[r2SCAN+rVV10] Cs2BaTa6O3Br15 (P-31c): principal EFG component V_zz at the Cs site = 1.51 ×10²¹ V/m², EFG asymmetry (Cs) = 0.00, Cs quadrupolar coupling constant C_Q (absolute value) = 0.125 MHz, highest ν_NQR(Cs) = 0.027 MHz, principal EFG component V_zz at the Ba site = 6.79 ×10²¹ V/m², EFG asymmetry (Ba) = 0.00